At the hybrid DFT (HSE06) level, a (110)-oriented cubic ZnPo surface (space group F-43m) (20.0 Å film) shows a surface energy of 0.20 J/m².
According to AM05, hexagonal lanthanum lead antimonide La5Pb3Sb (space group P63/mcm) has a density of states within about 0.4 eV of the Fermi level of 0.911 states/eV per atom.
At the optB88-vdW level, tetragonal yttrium zirconium nitride Y2ZrN3 (space group I4/mmm) shows a density of states within about 0.4 eV of the Fermi level of 0.194 states/eV per atom.
According to DFT (PBEsol), orthorhombic zirconium iron osmium boride ZrFeOs2B2 (space group Cmmm) has a volume of 11.9 Å³ per atom.
At the DD-PBE0 level, V_{O}^0 in tetragonal Cs5AgO2Te (space group P4/mmm) (36-atom cell) shows a calculated gap between filled and empty levels of 1.902 eV.
At the DFT (r2SCAN) level, tetragonal intermetallic Au5Ag4Zn (space group P4/mmm) shows a volume of 17.0 Å³ per atom.
At the DFT (r2SCAN) level, the (11-20) surface of WTiSi2C4 (space group P3m1) (7.9 Å film) shows a density of states within about 0.2 eV of the Fermi level of 0.270 states/eV per atom.
At the PET-OMat-S (machine-learned potential) level, V_{Cd}^0 (next to 4 Se) in orthorhombic ordered CdS0.5Se0.5 (space group Pmm2) (24-atom cell, from the pure elements) shows a defect formation energy of 3.30 eV.
At the hybrid DFT (HSE06) level, a (001)-oriented orthorhombic bismuth indium sulfide BiInS3 surface (space group Pnma) (13.0 Å film) shows an electron affinity of 3.93 eV.
At the HSE06+D3 level, a nanosheet of monoclinic indium bismuth sulfide InBiS (space group C2/m) (2 layers) shows a calculated smallest direct gap of 1.579 eV.
According to HSE03, Ti4FeCoIn2 (space group P-1) has a calculated band gap of 0.00 eV.
According to DFT (r2SCAN), trigonal cesium mercury thallium chloride CsHgTlCl6 (space group P312) has a lattice constant a of 6.866 Å, a lattice constant c of 7.816 Å, a density of 3.905 g/cm³, a mean distance to the nearest neighbour of 2.720 Å and a shortest distance between two atoms of 2.615 Å.